{"compound": "GdCuO3", "space_group": "#167", "method": "OFR2", "remark": "doubtful: it includes the strain energy of another functional's geometry", "heat of formation [eV per atom]": -2.09}
{"compound": "TaCl3Br", "space_group": "#12", "method": "HSE06+D3(BJ)", "heat of formation [eV per atom]": -1.42}
{"compound": "TaNb", "space_group": "#25", "method": "DFT-HSE06", "remark": "doubtful: it includes the strain energy of another functional's geometry", "heat of formation [eV per atom]": 0.00}
{"compound": "Hf5ZrRh4", "space_group": "P4/mmm", "method": "rSCAN", "remark": "doubtful: it includes the strain energy of another functional's geometry", "heat of formation [eV per atom]": -0.74}
{"compound": "LuAgS2", "space_group": "#109", "method": "DFT-HSE06", "remark": "doubtful: it includes the strain energy of another functional's geometry", "heat of formation [eV per atom]": -1.46}
{"compound": "Pd2Si", "space_group": "P63/mmc", "method": "DFT-PBEsol", "heat of formation [eV per atom]": -0.57, "expt.": "Pd2Si (P-62m): formation enthalpy = -240 kJ/mol, or -0.828 eV/atom (298 K)"}
{"compound": "Ca3Ag2Sn2Sb4", "space_group": "#164", "method": "r2SCAN+rVV10", "heat of formation [eV per atom]": -0.58}
{"compound": "SrCuSb", "space_group": "#129", "method": "MS-B86bl", "heat of formation [eV per atom]": -0.63}